Simulation summary

According to DD-r2SCAN, a rhenium dopant on a hafnium site in monoclinic hafnia (net spin 2 μB at charge +1 and 3 μB at charge 0) (remark: a lower electronic state was found; such barriers missed their lab check, and real ones can be far lower) has a classical capture barrier from the configuration-coordinate curves (electron capture at charge +1) of 0.59 eV and a Marcus capture barrier (electron capture at charge +1) of 0.46 eV.